DFT results

Within r²SCAN+rVV10, a free-standing (101) film of 6 cation layers cut from tetragonal (P42/nmc) ZrO2 (indexed on a 3.6 × 3.6 × 5.2 Å cell, bare, doped with 2 Al for Zr and 1 O vacancy per 45 Å² cell, dopants in the second cation layer) (remark: this method missed its lab check; the doped film is only metastable with the dopants in the middle) is found to have an E_seg (referenced to the film center, negative if favorable) of -0.531 eV per Al.

Within PBEsol on r²SCAN+rVV10 geometries, a freestanding HfO₂ membrane with (001) faces and 6 cation layers, derived from the monoclinic P21/c polymorph (2×1 cell, bare, doped with 2 Al for Hf and 1 O vacancy per 53 Å² cell, dopants in the outermost cation layer) (remark: the same calculation in r2SCAN+rVV10 missed its lab check) is found to have an E_seg (referenced to the film center, negative if favorable) of -1.161 eV per Al.